Computed values

HSE06 run on polar orthorhombic ZrO2 (space group Pca2_1) with 6.25% of the cations replaced by Al and 3.12% by W, zero stress, single Zr29Al2WO64 SQS, single domain, axis 1 ∥ long axis, axis 3 ∥ P (fluorite reference) (remark: not checked against measurements) finished: piezoelectric stress coefficient e33 = -2.08 C/m2, piezoelectric stress coefficient e31 = -2.94 C/m2, piezoelectric stress coefficient e32 = -2.19 C/m2, piezoelectric stress coefficient e15 = -0.52 C/m2, piezoelectric stress coefficient e24 = 0.77 C/m2
DD-r²SCAN run on baddeleyite (zirconium(IV) oxide), Pb incorporated on the Zr sublattice (PbZr), ground-state structure at each charge state q (remark: not checked against measurements) finished: lowest eigenvalue of the elastic dipole tensor in charge state 0 (positive for lattice expansion) = 2.8 eV, middle principal value of the elastic dipole tensor Pij at q = 0 (positive = expands the crystal) = 4.8 eV, largest principal value of the elastic dipole tensor in charge state 0 (positive for lattice expansion) = 6.1 eV
binary-encounter-Bethe (BEB) theory on Hartree-Fock orbitals with an ωB97M-V threshold run on gaseous CuCl(N2), name: chloro(dinitrogen)copper (remark: not checked against measurements; Hartree-Fock's electronic state may differ from DFT's) finished: electron-impact ionization rate constant (Maxwellian EEDF, Te = 2 eV) = 2.7e-16 m³/s, electron-impact ionization rate constant (Maxwellian EEDF, Te = 3 eV) = 2e-15 m³/s, electron-impact ionization rate constant (Maxwellian EEDF, Te = 5 eV) = 1.2e-14 m³/s, electron-impact ionization rate constant (Maxwellian EEDF, Te = 10 eV) = 5.8e-14 m³/s
RPBE ΔSCF on r²SCAN+rVV10 geometries run on pristine RuAl(110), Cl atom (bonded to Si, and to Ru of the surface; one of 2 alike) of intact adsorbed SiCl4, surface coverage 1.00 nm⁻² (remark: its lab check passed, but had no case like this; at best metastable, as a reacted form is lower) finished: Cl 2p3/2 core-level binding energy relative to EF (calibrated against one experimental peak) = 200.62 eV